Calculated properties

With r²SCAN, we obtain for amorphous SiO2/largely crystalline HfO2 with an oxide layer whose cations are 50% Po and 50% Ta (remark: a learned potential made the glass) a change in thickness on adding the layer of 3.222 Å and an energy per cation relative to the crystalline oxide of 0.084 eV.
With r²SCAN, we obtain for an a-SiO2/largely crystalline HfO2 stack with a dipole layer of AlO_x (remark: a learned potential made the glass) a change in thickness on adding the layer of 1.958 Å and an energy per cation relative to the crystalline oxide of 0.407 eV.